First-principles data

Within DFT (PBE), the (010) NbTiSi4 surface (space group Amm2, orthorhombic) (7.0 Å film) (remark: doubtful: it includes the strain energy of another functional's geometry) is found to have a surface energy σ of 1.78 J/m^2. Within revPBE+D3(BJ), the (001) NaCl-type CsBr surface (7.2 Å film) (remark: doubtful: it includes the strain energy of another functional's geometry) is found to have a surface energy σ of 0.16 J/m^2. The (010) surface of GeSi2N4 (space group P21/m) (5.9 Å film) was studied in DFT (PBEsol), where its surface energy σ equals 2.50 J/m^2. the (110) CdAg surface (space group Pm-3m, cubic) (4.7 Å film) was studied in SevenNet-0 (machine-learned potential), where its surface energy σ equals 0.53 J/m^2. The (10-10) surface of CoCu (space group P-3m1) (6.4 Å film) was studied in MEAM (force field), where its surface energy σ equals 1.59 J/m^2. the (11-20) B82-AlZr2 surface (4.9 Å film) was studied in DFT (PBEsol), where its surface energy σ equals 1.81 J/m^2. The (100) surface of alpha-PbO2-type GeO2 (space group Pbcn) (8.8 Å film) was studied in rSCAN (remark: doubtful: it includes the strain energy of another functional's geometry), where its surface energy σ equals 1.71 J/m^2. the (100) polar orthorhombic ZrO2 surface (10.5 Å film) was studied in DFT (PBE) (remark: doubtful: it includes the strain energy of another functional's geometry), where its surface energy σ equals 1.20 J/m^2. Experimentally, ZrO2 (phase not stated) has a mean surface energy of 0.6 J/m². the (0001) rh-In2O3 surface (14.8 Å film) was studied in DFT (PBE), where its surface energy σ equals 1.03 J/m^2. Within DFT (PBEsol), the (100) surface of RhCuAl4 (space group I422) (6.0 Å film) (remark: doubtful) is found to have a surface energy σ of 1.73 J/m^2. Within DFT (r2SCAN), the (001) ZrS2 surface (space group P21/c, monoclinic) (12.4 Å film) (remark: doubtful: it includes the strain energy of another functional's geometry) is found to have a surface energy σ of 0.93 J/m^2. Within DFT (r2SCAN), the (001) rocksalt NaBr surface (12.1 Å film) (remark: doubtful: it includes the strain energy of another functional's geometry) is found to have a surface energy σ of 0.17 J/m^2. Experiment gives it a surface energy of 0.178 J/m² ((001) face, extrapolated to 0 K, cleavage or contact angle). Within DFT (PBEsol), the (001) rocksalt TiN surface (8.4 Å film) is found to have a surface energy σ of 1.57 J/m^2. the (111) body-centered cubic W surface (10.1 Å film) was studied in spline MEAM (force field), where its surface energy σ equals 3.81 J/m^2. When W (Im-3m) is measured, the mean surface energy is 2.9 J/m² (crystal-vapour). Within DFT (r2SCAN), the (100) surface of CoP (space group Pnma) (5.0 Å film) is found to have a surface energy σ of 2.28 J/m^2. The (010) surface of ScGaAl2N4 (space group Cm) (8.1 Å film) was studied in MACE-MPA-0 (machine-learned potential), where its surface energy σ equals 1.54 J/m^2. Within DFT (PBEsol), the (11-20) wurtzite MgO surface (space group P63mc, hexagonal) (8.3 Å film) (remark: doubtful: it includes the strain energy of another functional's geometry) is found to have a surface energy σ of 1.47 J/m^2. Measurements on MgO (Fm-3m) find a mean surface energy of 1 J/m² (298 K). The (110) surface of Ni2GaAl (space group Fm-3m) (6.1 Å film) was studied in DFT (PBEsol), where its surface energy σ equals 1.59 J/m^2. the (100) GaScO3 surface (space group C2/m, monoclinic) (6.3 Å film) was studied in MACE-MPA-0 (machine-learned potential), where its surface energy σ equals 0.50 J/m^2. The (11-20) surface of Ge2SiC (space group P3m1) (3.5 Å film) was studied in DFT (PBE) (remark: doubtful: it includes the strain energy of another functional's geometry), where its surface energy σ equals 0.34 J/m^2. the (110) ordered Si0.5Ge0.5O2 surface (space group C2221, orthorhombic) (15.0 Å film) was studied in DFT (PBEsol), where its surface energy σ equals 0.96 J/m^2. Within DFT (PBE), the (110) NiH surface (space group Fm-3m, cubic) (21.1 Å film) is found to have a surface energy σ of 1.57 J/m^2. the (100) tetragonal rutile VO2 surface (4.5 Å film) was studied in DFT-LDA, where its surface energy σ equals 1.24 J/m^2. Within PBE+rVV10L, the (010) TiHf2CN2 surface (space group Imm2, orthorhombic) (11.3 Å film) (remark: doubtful: it includes the strain energy of another functional's geometry) is found to have a surface energy σ of 1.85 J/m^2.